DFT results

compound, space group, system, experiment, theory, remark, result
ZrSiS, P4/nmm, "As substituting for Si, 1 in 8", -, DFT (LDA), doubtful: it includes the strain energy of another functional's geometry, substitution energy 0.23 eV
TiSnPtS₆, "Cm, no. 8", -, -, DFT-HSE06, doubtful, hole mass (harmonic mean over directions) 0.807 m_e
W₂RhCo, "I4/mmm, no. 139", "vanadium atom occupying a W lattice site, substituted fraction x = 1/16", -, HISS, -, density of states within about 0.4 eV of the Fermi level 0.389 states/eV per atom
Hf₄CN, "I4₁md, no. 109", "(110)-oriented surface, 5.3 Å slab", -, DFT-r2SCAN, -, mean distance to the nearest neighbour 2.192 Å; distance between the film's outermost nuclei 4.140 Å; shortest distance between two atoms 2.106 Å
cotunnite PbCl2, Pnma, "(001) surface, 14.9 Å film", -, DFT (LDA), -, electron affinity 4.32 eV
Th2Tl2Au2SeS5, Amm2, -, -, PBE0, -, median energy of the optical transitions 6.085 eV
FeCo₆Ni₂, "Immm, no. 71", "(110)-oriented surface, 9.3 Å slab", -, DFT-PBEsol, -, density of states within about 0.2 eV of the Fermi level 1.156 states/eV per atom; largest spin moment on one atom 2.715 μB
rutile GeO₂, "P4₂/mnm, no. 136", "Ta_Ge center, substituted fraction x = 1/16", "undoped GeO2 (rutile, P42/mnm): band gap = 4.68 eV", DFT-HSE06, -, theoretical widest gap near the Fermi level 3.667 eV; theoretical gap between filled and empty levels 0.000 eV
ordered WS₁.₅Se₀.₅, "Imm2, no. 44", "neutral V_S center (site 1 of 3), 24 atoms per supercell, pure elements as reference", -, r²SCAN+D3(BJ), -, defect formation energy 3.72 eV
KMgSbBr₅Cl, "P1, no. 1", -, -, DFT-HSE06, -, shear modulus (Hill average) 5.58 GPa; Young's modulus (Hill average) 14.70 GPa; energy of mixing from KMgSbCl6 and KMgSbBr6 in the P312 structure 0.029 meV/atom; Poisson's ratio (Hill average) 0.317; longitudinal speed of sound in a polycrystal 2.514 km/s; transverse speed of sound in a polycrystal 1.303 km/s
Pd₆AuSb₂, "C2/m, no. 12", "neutral V_Pd center (next to 1 Au, 8 Pd and 3 Sb), 36 atoms per supercell, pure elements as reference", -, DFT-PBEsol, -, defect formation energy 0.92 eV
ScHfGa₆, "P4/mmm, no. 123", "neutral Hf_Sc center, supercell size: 32 atoms", -, DFT-HSE06, doubtful, density of states within about 0.4 eV of the Fermi level 0.284 states/eV per atom
Mg₄Rh₃Cu, "I4/mmm, no. 139", "(100)-oriented surface, 10.9 Å slab", -, r²SCAN+rVV10, -, work function 4.24 eV
tetragonal KN₃, "I4/mcm, no. 140", -, bulk modulus = 18.6 GPa, DFT-PBEsol, -, bulk modulus 23 GPa
Zr3Pt2AuAl3, P-62m, "(10-10) surface, 17.7 Å film", -, HSE12s, doubtful: it includes the strain energy of another functional's geometry, surface energy 2.16 J/m2
Y₂Co₂Zn, "P4/mbm, no. 127", "Li_Zn center, substituted fraction x = 1/6", -, r²SCAN+rVV10, -, density of states within about 0.4 eV of the Fermi level 0.814 states/eV per atom; spin polarisation near the Fermi level -34.32 %; net spin moment of the cell 12.13 μB; largest spin moment on one atom 1.527 μB